{"compound": "an interstitial N2 molecule in amorphous Ga-Zn oxide (Ga:Zn = 1:2)", "system": "charge 0, as an N2 molecule, with N bonded to Zn at 2.42 Å, and N bonded to no metal", "method": "DFT-r2SCAN", "remark": "a learned potential made the glass", "N-N bond length [Å]": 1.097, "highest harmonic wavenumber of the defect's atoms, with the host held [cm-1]": 2357, "mean Bader charge of that N [e]": -0.04}
{"compound": "gaseous Mo(OH)3Cl", "method": "ωB97M-V//ωB97X-D3(BJ)", "ground-state spin multiplicity": 3}
{"compound": "RuO2", "space_group": "P42/mnm, #136", "system": "S bound to the Ru vacancy", "method": "DFT-r2SCAN", "remark": "not checked against measurements; run without spin, though r2SCAN would give the crystal moments", "log10 of the vacancies per host atom needed to trap half of the S (100 °C)": -62.3, "log10 of the vacancies per host atom needed to trap half of the S (400 °C)": -34.9, "log10 of the vacancies per host atom needed to trap half of the S (800 °C)": -22.2}
{"compound": "bare Al(111)", "system": "F atom (bonded to Mo; F-Mo 1.85 Å) of intact adsorbed MoF6, coverage 0.91 per nm²", "method": "PBEsol ΔSCF on r2SCAN+rVV10 geometries", "remark": "not checked against measurements; at best metastable, as a reacted form is lower", "core-level F 1s binding-energy shift (relative to F bonded to Mo in gaseous MoF6, after adding the adsorbate-free surface's work function) [eV]": -4.89}
{"compound": "the product complex of the gas-phase ligand exchange Co(tmeda)Cl2 + Zn(C2H5)2 → Co(tmeda)(C2H5)Cl + Zn(C2H5)Cl", "system": "quartet; tmeda: tetramethylethylenediamine", "method": "PW6B95-D3(BJ)//ωB97X-D3(BJ)", "remark": "not checked against measurements", "enthalpy at 298 K relative to the separated reactants [kJ/mol]": -45.5}
{"compound": "bare β-Si3N4 (0001) surface", "system": "surface N atom (bonded to H and 2 Si; 0.3 Å below the adsorbate-free surface's top heavy atom) beside reacted iPrOH (split into C3H7O (on Si) and H (on N)), coverage 0.67 per nm²", "method": "HSE06 ΔSCF on r2SCAN+rVV10 geometries", "remark": "its lab check passed, but had no case like this; the surface is metastable, as it has a lower form; other products may be lower", "core-level N 1s binding energy (from the vacuum level of the adsorbate-free surface, calibrated to one measured line) [eV]": 403.41, "core-level N 1s binding-energy shift (relative to the substrate's own line) [eV]": 0.75}
{"compound": "CuAl2", "space_group": "I4/mcm, #140", "system": "niobium impurity atoms dissolved, rich limits set by the pure elements or spontaneous vacancies, ignoring other compounds", "method": "PBEsol on r2SCAN geometries", "remark": "the same calculation in r2SCAN missed its lab check", "equilibrium activation energy of diffusion by Al vacancies, from its most stable site (Cu-rich) [eV]": 1.93, "equilibrium activation energy of diffusion by Al vacancies, from its most stable site (Al-rich) [eV]": 2.19}
{"compound": "Mo(N(CH3)2)4 adsorbed on Mo(110) precovered with 5.7 CH3 per nm²", "system": "1.75 nm² cell", "method": "r2SCAN+rVV10//rev-vdW-DF2", "remark": "the same calculation in rev-vdW-DF2 missed its lab check on clean surfaces", "adsorption energy (negative if bound) [eV]": -0.80}